* Na4SeSO8 (F222), uniaxially strained by -3.6% along [100], zero transverse strain: PET-OMat-S (machine-learned potential) energy relative to the unstrained cell 4.347 meV/atom, uniaxial stress, positive in tension -2.981 GPa
* A15 V3Co, (001)-plane biaxial strain: +0.8%: MEAM (force field) energy relative to the unstrained cell 1.207 meV/atom, mean in-plane stress, positive in tension 1.861 GPa
* YAlO3 (R-3c), +1.5% uniaxial strain along [0001], other dimensions held: PBEsol energy relative to the unstrained cell 2.333 meV/atom, uniaxial stress, positive in tension 5.322 GPa
* CdZnS2 (P3m1), uniaxial strain ε = +1% along [11-20]: PET-OMAD-S (machine-learned potential) energy relative to the unstrained cell 0.426 meV/atom, uniaxial stress, positive in tension 0.618 GPa
* HgZnSe2 (P3m1), +4.5% shear strain between [11-20] and [1-100]: MACE-MPA-0+D3(BJ) (machine-learned potential) energy relative to the unstrained cell 2.107 meV/atom, shear stress 0.586 GPa
* WMo3S8 (Pmm2), +3% biaxial strain in the (010) plane: GFN1-xTB (tight binding) (remark: doubtful: it relaxed to a cell whose proportions differ from the given one's by over 8%) energy relative to the unstrained cell 18.73 meV/atom, mean in-plane stress, positive in tension 5.423 GPa
* BaSrHf2O6 (P4/mmm), (001)-plane biaxial strain: -1%: PET-OMat-S+D3(BJ) (machine-learned potential) energy relative to the unstrained cell 3.469 meV/atom, mean in-plane stress, positive in tension -4.019 GPa
* bütschliite K2CaC2O6, (0001)-plane biaxial strain: -1%: SCAN energy relative to the unstrained cell 1.331 meV/atom, mean in-plane stress, positive in tension -1.447 GPa
* GeSiN2O (Cm), uniaxial strain ε = -3% along [010]: CHGNet 0.3.0+D3(BJ) (machine-learned potential) energy relative to the unstrained cell 5.282 meV/atom, uniaxial stress, positive in tension -4.528 GPa
* Si2C3 (I-4m2), uniaxial strain ε = -1.2% along [001]: LDA energy relative to the unstrained cell 1.839 meV/atom, uniaxial stress, positive in tension -5.332 GPa
* HfVO4 (Cmmm), uniaxially strained by +1.6% along [100], zero transverse strain: SevenNet-0 (machine-learned potential) energy relative to the unstrained cell 3.670 meV/atom, uniaxial stress, positive in tension 6.172 GPa
* TiN (titanium(III) nitride), +5.4% shear, axes [110] and [001]: GFN1-xTB (tight binding) energy relative to the unstrained cell 8.802 meV/atom, shear stress 5.608 GPa